Simulation summary

With HSE06, we obtain for orthorhombic Ca-Au-Ga compound Ca2Au3Ga (Pmm2) a DOS near E_F (about ±0.2 eV) of 0.411 states/eV per atom, a Voigt–Reuss–Hill shear modulus of 19.83 GPa, a VRH Young's modulus of 53.53 GPa, a Voigt-Reuss-Hill Poisson ratio ν_VRH of 0.350, a v_L (polycrystal) of 3.091 km s⁻¹ and an isotropic aggregate V_S of 1.486 km s⁻¹.
Calculations on tetragonal CaGe2Ir2 (I4/mmm) with HISS yield a DOS near E_F (about ±0.2 eV) of 0.446 states/eV per atom.
With PBEsol, we obtain for ZrPtSn (P-62m) (remark: doubtful: the average over energy may be far from the value at the Fermi level itself, and can even change the other way) a DOS near E_F (about ±0.2 eV) of 0.625 states/eV per atom.
Calculations on trigonal CMo2 (P-3m1) with HSE06 yield a DOS near E_F (about ±0.2 eV) of 0.379 states/eV per atom and a ⟨v_F⟩ of 7.717 10⁵ m/s.
With revTPSS, we obtain for cubic yttrium aluminum carbide (Y6Al2C) (Fm-3m) (using the Y6Al2O cell parameters) (remark: doubtful: the average over energy may be far from the value at the Fermi level itself, and can even change the other way) a DOS near E_F (about ±0.2 eV) of 0.645 states/eV per atom.
Calculations on tetragonal Ni-Ag-Al compound NiAg4Al5 (P4/mmm) with LDA yield a DOS near E_F (about ±0.2 eV) of 0.329 states/eV per atom.
With HSE06, we obtain for cubic Ti-Ta-Mo compound TiTa2Mo (F-43m) (using the TiV2Mo cell parameters) a DOS near E_F (about ±0.2 eV) of 0.960 states/eV per atom and a ⟨v_F⟩ of 6.693 10⁵ m/s.
Calculations on Sc3Zn2Al (P-3m1) with LDA yield a DOS near E_F (about ±0.2 eV) of 0.803 states/eV per atom.
With HSE06, we obtain for TaNiCo4 (F-43m) a DOS near E_F (about ±0.2 eV) of 0.617 states/eV per atom, a spin polarisation in the vicinity of the Fermi level of -62.08 % and a largest atomic spin magnetic moment of 2.098 Bohr magnetons.
With rSCAN, we obtain for hexagonal Sc-Ga compound ScGa2 (P6/mmm) a DOS near E_F (about ±0.2 eV) of 0.372 states/eV per atom and a ⟨v_F⟩ of 6.087 10⁵ m/s.
Calculations on orthorhombic Zr-Rh-Ni-Cu compound ZrRhNiCu (Pmmm) (ε_[001] = +1.5%, uniaxial) with SG4 yield a DOS near E_F (about ±0.2 eV) of 0.269 states/eV per atom, a ⟨v_F⟩ of 3.186 10⁵ m/s, a strain energy per atom of 1.568 meV per atom and a σ_uniaxial (tensile > 0) of 2.677 GPa.
With optB88-vdW, we obtain for CrTiCN (R3m) (at 7.5 GPa) a DOS near E_F (about ±0.2 eV) of 0.712 states/eV per atom, a ⟨v_F⟩ of 2.498 10⁵ m/s, a spin polarisation in the vicinity of the Fermi level of 43.47 % and a largest atomic spin magnetic moment of 1.795 Bohr magnetons.
Calculations on YScAg2 (Fm-3m) with r2SCAN yield a DOS near E_F (about ±0.2 eV) of 0.648 states/eV per atom, a ⟨v_F⟩ of 5.001 10⁵ m/s, a ħω_p (directional average) of 4.838 eV and a ρ_0λ averaged over transport directions of 12.02 10⁻¹⁶ Ω m².
Calculations on tetragonal Hf-V-Ga compound HfV2Ga4 (I4/mmm) with MS-PBEl yield a DOS near E_F (about ±0.2 eV) of 0.356 states/eV per atom.
Calculations on tetragonal Hf-W compound HfW (P4/nmm) with LDA yield a DOS near E_F (about ±0.2 eV) of 1.177 states/eV per atom and a ⟨v_F⟩ of 3.692 10⁵ m/s.
Calculations on orthorhombic gallium aluminum arsenide (GaAl2As3) (Immm) with PBEsol yield a DOS near E_F (about ±0.2 eV) of 0.473 states/eV per atom, a Voigt–Reuss–Hill shear modulus of 26.57 GPa, a VRH Young's modulus of 72.24 GPa, a Voigt-Reuss-Hill Poisson ratio ν_VRH of 0.360, a v_L (polycrystal) of 4.799 km s⁻¹ and an isotropic aggregate V_S of 2.247 km s⁻¹.